Compound; Space group; Case; Method; Result
Ce3Ga4Cl (101); I4/mcm, no. 140; terminated by half a plane of Cl over Ga; r²SCAN; outward relaxation of surface Cl atoms relative to the slab center 0.06 Å
LaBN2 (1-10); P-1, no. 2; terminated by half a plane of N over B; r²SCAN; outward relaxation of surface N atoms relative to the slab center -0.39 Å
GST (Ge2Sb2Te5); Cm, no. 8; (010) facet, terminated by Ge2Sb2Te5 over Ge2Sb2Te5; r2SCAN+rVV10; "outward relaxation of surface Ge atoms relative to the slab center -0.27 Å; outward relaxation of surface Sb atoms relative to the slab center -0.13 Å"
MgCd2Se3 (100); Imm2, no. 44; terminated by MgCd2Se3 over MgCd2Se3; r2SCAN+rVV10; "outward relaxation of surface Mg atoms relative to the slab center -0.45 Å; outward relaxation of surface Cd atoms relative to the slab center -0.51 Å; outward relaxation of surface Se atoms relative to the slab center 0.19 Å"
C4H6CdClN3O3S; P-1; (10-1) surface, ending in O (out of OH) over H (out of HS), S (out of HS), CO2H, H (out of OH) and C; r2SCAN+rVV10; outward relaxation of surface O atoms relative to the slab center 0.03 Å
Y2Ru2Si2C (20-1); C2/m, no. 12; terminated by YSi over Ru; r²SCAN; "outward relaxation of surface Y atoms relative to the slab center -0.08 Å; outward relaxation of surface Si atoms relative to the slab center -0.01 Å"
L21 Ni2FeGa (110); -; terminated by Ni2FeGa over Ni2FeGa; r²SCAN; "outward relaxation of surface Ni atoms relative to the slab center -0.13 Å; outward relaxation of surface Fe atoms relative to the slab center 0.04 Å; outward relaxation of surface Ga atoms relative to the slab center 0.14 Å"
Mg3HfRh4; P4/mmm; (101) surface, ending in half a plane of Mg over 2 Rh; r²SCAN; outward relaxation of surface Mg atoms relative to the slab center -0.01 Å